Compound & Space group & System & Method & Remark & Result & expt. \\
\hline
Fr5CuO2Te & P4/mmm & -3% biaxial strain in the (110) plane, other dimensions held & HISS & - & lowest optical phonon at the zone centre (negative if imaginary) 27.56 cm⁻¹ & - \\
In$_{5}$NP$_{3}$As & #44 & -3% uniaxial strain along [100] & GFN1-xTB (tight binding) & - & lowest optical phonon at the zone centre (negative if imaginary) 20.92 cm⁻¹ & - \\
Ba2HfS4 & I4/mmm & - & GGA-PBEsol & - & lowest optical phonon at the zone centre (negative if imaginary) 45.86 cm⁻¹ & - \\
NbReMo2Se8 & Pmm2 & - & rVV10 & - & lowest optical phonon at the zone centre (negative if imaginary) 24.56 cm⁻¹ & - \\
CdAg$_{2}$ZrS$_{4}$ & #82 & - & PET-OMat-S (machine-learned potential) & - & lowest optical phonon at the zone centre (negative if imaginary) 26.52 cm⁻¹ & - \\
HfMn$_{3}$P$_{2}$ & #107 & - & HSE06 hybrid DFT & doubtful & lowest optical phonon at the zone centre (negative if imaginary) 110.1 cm⁻¹ & - \\
PdTe2 & Pnnm & - & optB88-vdW & - & lowest optical phonon at the zone centre (negative if imaginary) 42.08 cm⁻¹ & - \\
cubic BaZrO3 & Pm-3m & +3% shear strain between [110] and [001] & GGA-PBEsol & - & lowest optical phonon at the zone centre (negative if imaginary) 74.72 cm⁻¹; mean electronic relative permittivity 4.938; long-wavelength refractive index (mean over directions) 2.222 & unstrained BaZrO3 (Pm-3m): electronic permittivity 4 \\